DFT results

| compound | space group | theory | remark | Pugh's ductility index (B/G) | speed of longitudinal sound waves [km s⁻¹] | transverse wave speed c_T [km s⁻¹] | average acoustic velocity [km s⁻¹] | Debye temperature [K] | minimum lattice thermal conductivity [W/mK] | observed |
|---|---|---|---|---|---|---|---|---|---|---|
| SnS2 | R-3m | r²SCAN+rVV10 | - | 1.58 | 3.86 | 2.26 | 2.51 | 262 | 0.57 | - |
| Mg2Pd2Zn3 | C2/m | r2SCAN | metallic, and in good metals electrons carry most of the heat | 3.27 | 4.13 | 1.92 | 2.17 | 255 | 0.69 | - |
| Ta2TiW | P4/mmm | r2SCAN | metallic, and in good metals electrons carry most of the heat | 2.76 | 4.51 | 2.23 | 2.50 | 289 | 0.75 | - |
| C14H18BrNOS | P21 | r²SCAN+rVV10 | - | 2.26 | 3.39 | 1.79 | 2.00 | 277 | 0.84 | - |
| CoIrSn2Ta2 | Pm | r2SCAN | - | 2.16 | 4.88 | 2.61 | 2.92 | 328 | 0.80 | - |
| hydrogen sulphide (H2S) | Pbcm | r²SCAN+rVV10 | - | 1.94 | 3.26 | 1.80 | 2.01 | 248 | 0.66 | H2S (phase not stated): Debye temperature = 130 K (calorimetric, from low-temperature heat capacity) |
| NbO4Rh | P2/c | r2SCAN | - | 3.04 | 7.07 | 3.38 | 3.80 | 509 | 1.6 | - |
| O10Se2Zn2 | P21/c | r2SCAN | - | 2.01 | 3.14 | 1.72 | 1.91 | 233 | 0.61 | - |
| AuCaMg4 | Pmma | r2SCAN | metallic, and in good metals electrons carry most of the heat | 1.84 | 4.37 | 2.46 | 2.73 | 282 | 0.62 | - |
| copper(II) metaphosphate (CuP2O6) | C2/c | r2SCAN | - | 2.51 | 4.26 | 2.18 | 2.44 | 298 | 0.81 | - |
| Cu2FS | Imma | r2SCAN | metallic, and in good metals electrons carry most of the heat | 2.95 | 3.76 | 1.82 | 2.04 | 253 | 0.71 | - |
| CrRu4Ga3 | I4/mmm | r2SCAN | metallic, and in good metals electrons carry most of the heat | 2.08 | 5.94 | 3.22 | 3.59 | 450 | 1.2 | - |
| PrScO3 | Pnma | r2SCAN | - | 1.96 | 6.99 | 3.85 | 4.29 | 541 | 1.5 | - |
| goethite (FeO(OH)) | Pnma | r²SCAN+U | - | 1.73 | 7.16 | 4.09 | 4.55 | 658 | 2.0 | - |
| Rh4Sc3Y | R-3m | r2SCAN | metallic, and in good metals electrons carry most of the heat | 2.74 | 5.23 | 2.59 | 2.91 | 334 | 0.86 | - |
| Mn6N | C2/m | r2SCAN | metallic, and in good metals electrons carry most of the heat | 1.25 | 5.35 | 3.33 | 3.67 | 463 | 1.2 | - |
| Sc2InGa2 | P4/mbm | r2SCAN | metallic, and in good metals electrons carry most of the heat | 1.54 | 5.21 | 3.07 | 3.41 | 375 | 0.86 | - |
| CaO6Sc4 | Cmcm | r2SCAN | metallic, and in good metals electrons carry most of the heat | 1.95 | 8.15 | 4.50 | 5.02 | 660 | 1.9 | - |
| CdHgS2 | R3m | r²SCAN+rVV10 | - | 4.31 | 3.64 | 1.53 | 1.73 | 176 | 0.43 | - |
| Sn3Zr | Cmcm | r2SCAN | metallic, and in good metals electrons carry most of the heat | 1.88 | 4.21 | 2.35 | 2.62 | 269 | 0.59 | - |
| LaRuPN | P4/nmm | r2SCAN | metallic, and in good metals electrons carry most of the heat | 1.81 | 6.44 | 3.63 | 4.04 | 478 | 1.2 | - |
| HfNi5Sc4 | P4/mmm | r2SCAN | metallic, and in good metals electrons carry most of the heat | 2.39 | 5.26 | 2.72 | 3.05 | 363 | 0.95 | - |
| CoSc3Zn2 | P4/mmm | r2SCAN | metallic, and in good metals electrons carry most of the heat | 1.67 | 5.52 | 3.19 | 3.54 | 406 | 0.98 | - |
| Hf2MgRh4Zn | R-3m | r2SCAN | metallic, and in good metals electrons carry most of the heat | 2.31 | 5.03 | 2.63 | 2.95 | 352 | 0.92 | - |